Computed values

V4O9(OH) in Aem2; r2SCAN+U; mean atomic volume 12 Å3/atom